DFT results

crystal  symmetry  functional  result
KTiBr$_{3}$  P1  r2SCAN+U+rVV10  elastic constant (C44) 6.4 GPa; elastic constant (C55) 7.7 GPa; elastic constant (C66) 7.5 GPa; elastic constant (C14) 0.1 GPa; elastic constant (C15) 0.1 GPa; elastic constant (C16) -0.4 GPa
NbMnGa2  P4/mmm  DFT-r2SCAN  elastic constant (C11) 199 GPa; elastic constant (C12) 83.6 GPa; elastic constant (C13) 105 GPa; elastic constant (C33) 201 GPa; elastic constant (C44) 97.0 GPa; elastic constant (C66) 86.4 GPa
SrCaN  C2/m  r2SCAN+rVV10  elastic constant (C46) -4.9 GPa
RbAlO2  Fd-3m  DFT-r2SCAN  elastic constant (C11) 128 GPa; elastic constant (C12) 87.2 GPa; elastic constant (C44) 81.1 GPa
Ti4VSi3  I4/mcm  DFT-r2SCAN  elastic constant (C11) 322 GPa; elastic constant (C12) 104 GPa; elastic constant (C13) 79.8 GPa; elastic constant (C33) 293 GPa; elastic constant (C44) 66.0 GPa; elastic constant (C66) 135 GPa
CuMg$_{2}$WO$_{6}$  P2$_{1}$/c  DFT-r2SCAN  elastic constant (C44) 72.1 GPa; elastic constant (C55) 79.8 GPa; elastic constant (C66) 79.8 GPa; elastic constant (C15) -23.6 GPa; elastic constant (C25) -6.8 GPa; elastic constant (C35) 5.2 GPa
Cu$_{2}$AuF$_{6}$  P$\bar{1}$  DFT-r2SCAN  elastic constant (C11) 67.2 GPa; elastic constant (C12) 26.7 GPa; elastic constant (C13) 36.9 GPa; elastic constant (C22) 28.4 GPa; elastic constant (C23) 25.0 GPa; elastic constant (C33) 51.1 GPa
Mn$_{2}$CoIr  I$\bar{4}$m2  DFT-r2SCAN  elastic constant (C11) 228 GPa; elastic constant (C12) 99.7 GPa; elastic constant (C13) 135 GPa; elastic constant (C33) 227 GPa; elastic constant (C44) 141 GPa; elastic constant (C66) 132 GPa
LuBiO3  R-3  DFT-r2SCAN  elastic constant (C11) 199 GPa; elastic constant (C12) 107 GPa; elastic constant (C13) 53.2 GPa; elastic constant (C33) 102 GPa; elastic constant (C44) 48.8 GPa; elastic constant (C14) -13.2 GPa
LuAu$_{4}$  I4/m  DFT-r2SCAN  elastic constant (C16) -5.3 GPa
Sr$_{2}$Pt$_{2}$Ge  Fdd2  DFT-r2SCAN  elastic constant (C11) 108 GPa; elastic constant (C12) 61.8 GPa; elastic constant (C13) 45.1 GPa; elastic constant (C22) 123 GPa; elastic constant (C23) 44.8 GPa; elastic constant (C33) 99.5 GPa
YRh2B2  I4/mmm  DFT-r2SCAN  elastic constant (C11) 323 GPa; elastic constant (C12) 140 GPa; elastic constant (C13) 51.8 GPa; elastic constant (C33) 148 GPa; elastic constant (C44) 82.3 GPa; elastic constant (C66) 179 GPa
Mg$_{3}$Pt$_{4}$Si$_{2}$  C2/m  DFT-r2SCAN  elastic constant (C46) -5.7 GPa
NH$_{4}$GdP$_{4}$O$_{12}$  C2/c  DFT-r2SCAN  elastic constant (C46) 5.8 GPa
alpha-PtO2  P-3m1  r2SCAN+rVV10  elastic constant (C11) 422 GPa; elastic constant (C12) 110 GPa; elastic constant (C13) 41.7 GPa; elastic constant (C33) 57.2 GPa; elastic constant (C44) 29.7 GPa; elastic constant (C14) -20.0 GPa
Bi$_{5}$CoFe$_{4}$O$_{15}$  P1  r2SCAN+U  elastic constant (C11) 138 GPa; elastic constant (C12) 62.9 GPa; elastic constant (C13) 73.8 GPa; elastic constant (C22) 165 GPa; elastic constant (C23) 52.4 GPa; elastic constant (C33) 81.4 GPa
Ba$_{2}$Ti$_{3}$S$_{8}$  C2/m  r2SCAN+rVV10  elastic constant (C44) 23.1 GPa; elastic constant (C55) 31.3 GPa; elastic constant (C66) -0.2 GPa; elastic constant (C15) 1.3 GPa; elastic constant (C25) 6.2 GPa; elastic constant (C35) 4.4 GPa
La$_{6}$As$_{2}$TeS$_{3}$  C2/m  r2SCAN+rVV10  elastic constant (C11) 173 GPa; elastic constant (C12) 25.6 GPa; elastic constant (C13) 29.9 GPa; elastic constant (C22) 130 GPa; elastic constant (C23) 73.3 GPa; elastic constant (C33) 124 GPa
Ba$_{3}$ZrTi$_{2}$O$_{9}$  P$\bar{3}$m1  DFT-r2SCAN  elastic constant (C11) 325 GPa; elastic constant (C12) 101 GPa; elastic constant (C13) 97.0 GPa; elastic constant (C33) 325 GPa; elastic constant (C44) 109 GPa; elastic constant (C14) 5.3 GPa
La$_{2}$GaTe  Cmcm  r2SCAN+rVV10  elastic constant (C11) 94.4 GPa; elastic constant (C12) 33.6 GPa; elastic constant (C13) 44.6 GPa; elastic constant (C22) 111 GPa; elastic constant (C23) 28.8 GPa; elastic constant (C33) 91.9 GPa
Sr$_{10}$Al$_{4}$Si$_{6}$O  Immm  DFT-r2SCAN  elastic constant (C44) 30.2 GPa; elastic constant (C55) 29.8 GPa; elastic constant (C66) 32.8 GPa
LaY$_{2}$In$_{3}$  P4/mmm  DFT-r2SCAN  elastic constant (C11) 69.7 GPa; elastic constant (C12) 52.5 GPa; elastic constant (C13) 50.9 GPa; elastic constant (C33) 74.4 GPa; elastic constant (C44) 46.3 GPa; elastic constant (C66) 46.8 GPa
Ni$_{2}$PdCu$_{9}$  P4/mmm  DFT-r2SCAN  elastic constant (C11) 214 GPa; elastic constant (C12) 155 GPa; elastic constant (C13) 158 GPa; elastic constant (C33) 208 GPa; elastic constant (C44) 87.8 GPa; elastic constant (C66) 89.5 GPa
CsCuO  Cmcm  r2SCAN+rVV10  elastic constant (C11) 53.7 GPa; elastic constant (C12) 23.2 GPa; elastic constant (C13) 17.0 GPa; elastic constant (C22) 26.9 GPa; elastic constant (C23) 9.6 GPa; elastic constant (C33) 52.8 GPa
FeScF5  P21/c  r2SCAN+U  elastic constant (C46) 3.6 GPa
La$_{6}$SiAs$_{2}$Te$_{3}$  C2/m  r2SCAN+rVV10  elastic constant (C44) 65.6 GPa; elastic constant (C55) 30.5 GPa; elastic constant (C66) 25.2 GPa; elastic constant (C15) 19.2 GPa; elastic constant (C25) -10.6 GPa; elastic constant (C35) -8.2 GPa
C$_{4}$H$_{12}$F$_{2}$Ga$_{2}$N$_{2}$O$_{8}$P$_{2}$  P$\bar{1}$  r2SCAN+rVV10  elastic constant (C24) -1.1 GPa; elastic constant (C25) 6.1 GPa; elastic constant (C26) 3.6 GPa; elastic constant (C34) 8.1 GPa; elastic constant (C35) -1.6 GPa; elastic constant (C36) -1.1 GPa
MnPt$_{2}$Cu$_{6}$  C2/m  DFT-r2SCAN  elastic constant (C44) 91.2 GPa; elastic constant (C55) 80.3 GPa; elastic constant (C66) 98.1 GPa; elastic constant (C15) 3.7 GPa; elastic constant (C25) 0.2 GPa; elastic constant (C35) -1.2 GPa
NbVIr$_{2}$Ge$_{2}$  Pm  DFT-r2SCAN  elastic constant (C46) -0.4 GPa
Pd$_{2}$Pt$_{4}$Au  C2/m  DFT-r2SCAN  elastic constant (C46) 3.8 GPa
ScZr3Rh12  P4/mmm  DFT-r2SCAN  elastic constant (C11) 325 GPa; elastic constant (C12) 172 GPa; elastic constant (C13) 172 GPa; elastic constant (C33) 323 GPa; elastic constant (C44) 145 GPa; elastic constant (C66) 145 GPa
Ba4LaPd3O12  C2/m  DFT-r2SCAN  elastic constant (C11) 150 GPa; elastic constant (C12) 61.0 GPa; elastic constant (C13) 85.1 GPa; elastic constant (C22) 154 GPa; elastic constant (C23) 79.5 GPa; elastic constant (C33) 189 GPa